Ta2TiSi2 (P4/mbm); r2SCAN+SOC; density of states within about 0.4 eV of the Fermi level 0.313 states/eV per atom
Sb6SeTe8 (C2/m), two-dimensional crystal, 2 layers; rVV10; calculated band gap 0.36 eV